Simulation summary

| crystal | system | functional | remark | result |
|---|---|---|---|---|
| amorphous indium gallium zinc oxide with an atomic ratio of In:Ga:Zn = 2:1:2 | Ga atom (bonded to 5 O; 3.75 Å from the defect) at an O vacancy (charge 0; the missing O was bonded to 2 In and 1 Zn; nearest metals In at 1.9 Å, Zn at 2.3 Å, Zn at 2.6 Å, In at 2.7 Å and Zn at 3.2 Å) | HSE06 on r²SCAN geometries | such values missed their lab check; a learned potential made the glass; it may ionize in a larger cell | ⁷¹Ga quadrupole coupling constant (C_Q) 22.3 MHz |
| amorphous indium gallium zinc oxide with an atomic ratio of In:Ga:Zn = 1:4:1 | Ga atom (bonded to 5 O; 3.40 Å from the defect) at an O vacancy holding two H (charge 0; as two H on metals; the missing O was bonded to 3 Ga and 1 Zn; nearest metals Ga at 1.7 Å, Ga at 2.0 Å, Ga at 2.4 Å, Zn at 2.7 Å and Ga at 3.5 Å) | LAK on r²SCAN geometries | such values missed their lab check; a learned potential made the glass | ⁷¹Ga quadrupole coupling constant (C_Q) 19.4 MHz |
| a-In-Ga-O (cation ratio In:Ga = 1:2) | Ga atom (bonded to 5 O; 3.23 Å from the defect) at an O vacancy holding one H (charge -1; as H on metal; the missing O was bonded to 1 In and 2 Ga; nearest metals Ga at 1.7 Å, Ga at 1.9 Å, In at 2.2 Å, In at 3.2 Å and Ga at 3.5 Å) | DFT-r2SCAN | such values missed their lab check; a learned potential made the glass; the structure isn't a minimum in HSE06; metals trap two of the electrons, and in HSE06 such forms are almost never as stable as charge +1 | ⁷¹Ga quadrupole coupling constant (C_Q) 12.0 MHz; EFG asymmetry parameter η 0.61 |
| underdense amorphous InGaZnO4 of density 5.53 g/cm³ | Ga atom (bonded to 4 O; 3.66 Å from the defect) (the higher in coupling of 2 such) at an O vacancy with one H 4.3 Å away (charge +1; as H on metal; the missing O was bonded to 3 Ga and 1 Zn; the metals nearest to the vacant site are Ga at 2.1 Å, Zn at 2.2 Å, Ga at 2.4 Å, Ga at 2.5 Å and Ga at 3.1 Å) | DFT-r2SCAN | such values missed their lab check; a learned potential made the glass; the structure isn't a minimum in HSE06 | ⁷¹Ga quadrupole coupling constant (C_Q) -16.8 MHz; EFG asymmetry parameter η 0.65 |
| a-Ga-Zn-O (cation ratio Ga:Zn = 5:1) | Ga atom (bonded to 4 O; 3.29 Å from the defect) at interstitial H (charge -1; as a hydroxyl; nearest metals Ga at 2.4 Å, Ga at 2.5 Å, Ga at 2.8 Å, Ga at 3.0 Å and Ga at 3.2 Å) | DFT-r2SCAN | such values missed their lab check; a learned potential made the glass; metals trap two of the electrons; includes a lasting rearrangement of the glass | ⁷¹Ga quadrupole coupling constant (C_Q) 21.2 MHz; EFG asymmetry parameter η 0.89 |
| a-In-Ga-O (cation ratio In:Ga = 1:5) | Ga atom (bonded to 4 O; to 5 O without the defect; 3.72 Å from the defect) at an O vacancy with one H 3.0 Å away (charge -1; as H on metal; the missing O was bonded to 3 Ga; the metals nearest to the vacant site are Ga at 1.4 Å, Ga at 1.7 Å, Ga at 2.2 Å, Ga at 3.5 Å and Ga at 3.5 Å) | DFT-r2SCAN | such values missed their lab check; a learned potential made the glass; metals trap two of the electrons, and in HSE06 such forms are almost never as stable as charge +1; includes a lasting rearrangement of the glass | ⁷¹Ga quadrupole coupling constant (C_Q) 26.4 MHz; EFG asymmetry parameter η 0.36 |
| amorphous Ga-Zn oxide (Ga:Zn = 2:1) | Ga atom (bonded to 5 O at 1.91 to 1.97 Å), defect-free, quenched sample 4 | r²SCAN with semicore states | such values missed their lab check; a learned potential made the glass; the sign means little, as η is near 1 | ⁷¹Ga quadrupole coupling constant (C_Q) -13.7 MHz |
| a-In-Ga-O (cation ratio In:Ga = 1:1) | Ga atom (bonded to 4 O; 3.95 Å from the defect) at an O vacancy (charge +2; the missing O was bonded to 1 In and 2 Ga; nearest metals Ga at 1.8 Å, In at 1.9 Å, Ga at 2.9 Å, Ga at 3.2 Å and In at 3.7 Å) | DFT-r2SCAN | such values missed their lab check; a learned potential made the glass | ⁷¹Ga quadrupole coupling constant (C_Q) -11.6 MHz; EFG asymmetry parameter η 0.30 |
| amorphous In-Ga-Zn oxide (In:Ga:Zn = 1:2:1) | Ga atom (bonded to 4 O; to 5 O without the defect; 3.45 Å from the defect) at interstitial H (charge -1; as a hydroxyl; nearest metals Zn at 2.3 Å, Zn at 2.4 Å, Ga at 2.6 Å, Zn at 2.8 Å and Ga at 3.1 Å) | HSE06 on r²SCAN geometries | such values missed their lab check; a learned potential made the glass; metals trap two of the electrons, and in HSE06 such forms are almost never as stable as charge +1 | ⁷¹Ga quadrupole coupling constant (C_Q) 9.0 MHz |
| amorphous Ga2O3 | Ga atom (bonded to 5 O at 1.88 to 1.96 Å), quenched sample no. 6, free of defects | LAK on r²SCAN geometries | such values missed their lab check; a learned potential made the glass | ⁷¹Ga quadrupole coupling constant (C_Q) 19.4 MHz |
| amorphous indium gallium zinc oxide with an atomic ratio of In:Ga:Zn = 1:1:2 | Ga atom (bonded to 4 O; 3.85 Å from the defect) at an O vacancy with one H 4.3 Å away (charge -1; as H on metal; the missing O was bonded to 2 In and 2 Zn; the metals nearest to the vacant site are In at 1.7 Å, Zn at 1.9 Å, Zn at 2.0 Å, Zn at 2.6 Å and Zn at 3.3 Å) | DFT-r2SCAN | such values missed their lab check; a learned potential made the glass; it may ionize in a larger cell; metals trap two of the electrons, and in HSE06 such forms are almost never as stable as charge +1; includes a lasting rearrangement of the glass | ⁷¹Ga quadrupole coupling constant (C_Q) 21.8 MHz; EFG asymmetry parameter η 0.51 |
| a-Ga-Zn-O (cation ratio Ga:Zn = 1:1) | Ga atom (bonded to 5 O; 3.83 Å from the defect) at an O vacancy holding one H (charge -1; as H on metal; the missing O was bonded to 1 Ga and 3 Zn; nearest metals Zn at 1.7 Å, Ga at 1.7 Å, Zn at 1.8 Å, Zn at 2.1 Å and Zn at 3.7 Å) | HSE06 on r²SCAN geometries | such values missed their lab check; a learned potential made the glass; it may ionize in a larger cell; metals trap two of the electrons | ⁷¹Ga quadrupole coupling constant (C_Q) 18.3 MHz |
| a-In-Ga-O (cation ratio In:Ga = 2:1) | Ga atom (bonded to 4 O; to 5 O without the defect; 2.89 Å from the defect) at interstitial H (charge -1; as a hydroxyl; nearest metals In at 2.8 Å, In at 2.9 Å, Ga at 2.9 Å, In at 3.0 Å and In at 3.1 Å) | LAK on r²SCAN geometries | such values missed their lab check; a learned potential made the glass; metals trap two of the electrons, and in HSE06 such forms are almost never as stable as charge +1; includes a lasting rearrangement of the glass; the sign means little, as η is near 1 | ⁷¹Ga quadrupole coupling constant (C_Q) -11.0 MHz |
| amorphous indium gallium zinc oxide with an atomic ratio of In:Ga:Zn = 1:3:2 | Ga atom (bonded to 4 O; 2.67 Å from the defect) at interstitial H (charge +1; as a hydroxyl; nearest metals Ga at 2.4 Å, Zn at 2.6 Å, Ga at 2.7 Å, Ga at 2.9 Å and Zn at 3.0 Å) | LAK on r²SCAN geometries | such values missed their lab check; a learned potential made the glass | ⁷¹Ga quadrupole coupling constant (C_Q) 16.2 MHz |
| amorphous indium gallium zinc oxide with an atomic ratio of In:Ga:Zn = 2:3:1 | Ga atom (bonded to 4 O at 1.87 to 1.89 Å), quenched sample no. 3, free of defects | LAK on r²SCAN geometries | such values missed their lab check; a learned potential made the glass | ⁷¹Ga quadrupole coupling constant (C_Q) 13.4 MHz |
| amorphous indium gallium zinc oxide with an atomic ratio of In:Ga:Zn = 2:1:3 | Ga atom (bonded to 4 O; 3.74 Å from the defect) at an O vacancy (charge +2; the missing O was bonded to 2 In and 1 Zn; nearest metals Zn at 2.3 Å, In at 2.3 Å, In at 2.8 Å, In at 3.1 Å and In at 3.2 Å) | LAK on r²SCAN geometries | such values missed their lab check; a learned potential made the glass | ⁷¹Ga quadrupole coupling constant (C_Q) -13.5 MHz |
| amorphous indium gallium zinc oxide with an atomic ratio of In:Ga:Zn = 3:2:1 | Ga atom (bonded to 6 O at 1.91 to 2.16 Å), quenched sample no. 5, free of defects | r²SCAN with semicore states | such values missed their lab check; a learned potential made the glass | ⁷¹Ga quadrupole coupling constant (C_Q) 17.3 MHz |
| a-In-Ga-O (cation ratio In:Ga = 3:1) | Ga atom (bonded to 4 O; 3.67 Å from the defect) at interstitial H (charge -1; as H on metal; nearest metals Ga at 1.7 Å, In at 2.0 Å, Ga at 2.6 Å, In at 3.6 Å and Ga at 3.7 Å) | HSE06 on r²SCAN geometries | such values missed their lab check; a learned potential made the glass; usually not the lowest form at this charge | ⁷¹Ga quadrupole coupling constant (C_Q) -20.9 MHz |
| amorphous In-Ga-Zn oxide (In:Ga:Zn = 3:1:2) | Ga atom (bonded to 4 O; to 5 O without the defect; 2.18 Å from the defect) at an O vacancy with one H 2.8 Å away (charge -1; as H on metal; the missing O was bonded to 2 In, 1 Ga and 1 Zn; the metals nearest to the vacant site are In at 1.5 Å, In at 2.1 Å, Zn at 2.2 Å, Ga at 2.2 Å and Ga at 3.4 Å) | HSE06 on r²SCAN geometries | such values missed their lab check; a learned potential made the glass; metals trap two of the electrons, and in HSE06 such forms are almost never as stable as charge +1 | ⁷¹Ga quadrupole coupling constant (C_Q) 13.7 MHz |